Heusler ScPd2Sn, (111) facet, terminated by Pd over Sn; r²SCAN; work function 4.18 eV
BiRhSe (P213, no. 198), Rh vacancy, optimal growth conditions for forming the defect; r2SCAN with HSE06 band edges (remark: further charges may be stable); formation energy with Fermi level in mid gap 1.75 eV
reidite (ZrSiO4) (I41/a), N on O's site; HSE06; transition level above valence band (0/-1) 2.48 eV; transition level below conduction band (0/-1) 3.50 eV
wurtzite GaN (P63mc), Al on Ga's site next to Sc on Ga's site; HSE06 (remark: shallow levels aren't counted); only stable charge 0 e